DFT results

Formula	Symmetry	Functional	Volume per atom [Å3/atom]
Be4Si11H21	P-1	r²SCAN	15.4
Rb2NaSbSe2S2	Fmm2	r²SCAN+rVV10	29.8